When the 180° domain wall on (100) in tetragonal BaTiO3 (with a and b clamped to SrTiO3) is calculated with GGA-PBEsol (remark: the same calculation in r2SCAN+rVV10 missed its lab check), the wall width 2ξ of a tanh profile is 2.2 Å.

We ran r2SCAN+rVV10 on the (100) 180° domain wall in tetragonal PbTiO₃ (under +1% biaxial strain in the plane normal to the polar axis) (remark: this method missed its lab check) and found that its wall width 2ξ of a tanh profile is 3.8 Å.